DFT results

Task: estimate the TM result for CaTi2N3 (Immm).
Answer: density of states within about 0.2 eV of the Fermi level 0.381 states/eV per atom

Q: What does SG4 give for Pt2NiGe (Fmmm) (remark: doubtful: the average over energy may be far from the value at the Fermi level itself, and can even change the other way)?
A: The density of states within about 0.2 eV of the Fermi level is 0.392 states/eV per atom.

Task: estimate the r2SCAN result for LaPdAsF (P4/nmm).
Answer: density of states within about 0.2 eV of the Fermi level 0.903 states/eV per atom

Task: estimate the BEEF-vdW result for TaSnPtS6 (Cm).
Answer: density of states within about 0.2 eV of the Fermi level 0.377 states/eV per atom

Q: What does r2SCAN give for Si3C (R3m) (under 5 GPa) (remark: doubtful: the k-mesh, or the interpolation on it, may be too coarse)?
A: The density of states within about 0.2 eV of the Fermi level is 0.174 states/eV per atom, the mean Fermi velocity is 7.406 10⁵ m/s, the Drude plasma energy (mean over directions) is 4.344 eV, the Drude plasma energy (in the basal plane) is 4.602 eV, the Drude plasma energy (along c) is 3.775 eV and the resistivity times mean free path, ρλ (mean over directions) is 20.71 10⁻¹⁶ Ω m².

Q: What does HSE06 give for Hf3TiCN3 (P4/mmm)?
A: The density of states within about 0.2 eV of the Fermi level is 0.258 states/eV per atom.

Task: estimate the MS2 result for MgNb2B6 (P6/mmm).
Answer: density of states within about 0.2 eV of the Fermi level 0.173 states/eV per atom

Q: What does r²SCAN+SOC give for Au2In2BiSb (P-4m2) (+3% biaxial (001) strain at constant perpendicular cell length)?
A: The density of states within about 0.2 eV of the Fermi level is 0.405 states/eV per atom, the energy relative to the unstrained cell is 21.45 meV/atom and the mean in-plane stress, positive in tension is 4.023 GPa.

Q: What does LDA give for L12 NbRu3 ((111) in-plane biaxial strain of -2.4%)?
A: The density of states within about 0.2 eV of the Fermi level is 1.005 states/eV per atom, the mean Fermi velocity is 5.248 10⁵ m/s, the energy relative to the unstrained cell is 34.91 meV/atom and the mean in-plane stress, positive in tension is -17.74 GPa.

Task: estimate the rSCAN result for Mo2Sn3Sb (Fmm2).
Answer: density of states within about 0.2 eV of the Fermi level 0.464 states/eV per atom

Q: What does LAK give for Ca4Pt (Pm-3m) (on the lattice of Ca4Ni)?
A: The density of states within about 0.2 eV of the Fermi level is 0.601 states/eV per atom.

Q: What does r²SCAN-L give for HfW2N (Cmmm)?
A: The density of states within about 0.2 eV of the Fermi level is 0.693 states/eV per atom and the mean Fermi velocity is 3.443 10⁵ m/s.